rev-vdW-DF2 predicts that an ordered monolayer of the phosphonic acid C11H26NO3P (R-PO(OH)2 → RPO3H* + ½ H2, R = 11-aminoundecyl) on clean Mo(110) (coverage 3.58 molecules nm⁻², 1 per surface cell) (remark: not checked against measurements) has a grafting energy per molecule from the vapour onto the ungrafted surface (favourable when negative) of -3.61 eV, an area-normalised energy of reaction between the uncoated substrate and the vapour (negative when exothermic) of -12.9 eV/nm² and a work function of the bare surface of 4.86 eV. r2SCAN+rVV10 on rev-vdW-DF2 geometries gives an ordered monolayer of the thiol C6H6S (R-SH → RS* + ½ H2, R = phenyl) on adsorbate-free TiC(100) (coverage 3.06 molecules nm⁻², 2 per surface cell) (remark: not checked against measurements) a grafting energy per molecule from the vapour onto the ungrafted surface (favourable when negative) of -1.20 eV and a work function of the bare surface of 4.55 eV. optB88-vdW on rev-vdW-DF2 geometries gives an ordered monolayer of the thiol C18H38S (R-SH → RS* + ½ H2, R = octadecyl) on clean Cu(110) (coverage 5.58 molecules nm⁻², 1 per surface cell) (remark: not checked against measurements; without the metal adatoms that real thiolates bind; a thicker slab binds a little more weakly) a grafting energy per molecule from the vapour onto the ungrafted surface (favourable when negative) of -3.46 eV. r2SCAN+rVV10 on rev-vdW-DF2 geometries gives an ordered monolayer of the sulfonic acid C6H6O3S (R-SO3H → RSO3* + ½ H2, R = phenyl) on bare Au(111) (3.43 molecules per nm², 1 per cell) (remark: not checked against measurements; without the herringbone reconstruction) a grafting energy per molecule from the vapour onto the ungrafted surface (favourable when negative) of -0.53 eV and a work function of the bare surface of 5.28 eV.